First-principles data

When a complex of F incorporated on the C sublattice and vanadium incorporated on the Si sublattice in 4H-SiC (4H, charge +2, S = 1, hexagonal C site and quasi-cubic Si site, approximately C1 symmetry) is calculated with r2SCAN on HSE06 geometries, the total spin population on the C atoms is -0.02 electrons, the total spin population on the F atoms is 0.05 electrons, the total spin population on the Si atoms is 0.11 electrons and the total spin population on the V atoms is 1.86 electrons.